{"compound": "Ir2Ti3Zr3", "space_group": "R32", "method": "RPA@r2SCAN", "ΔH_f [eV/atom]": -0.5}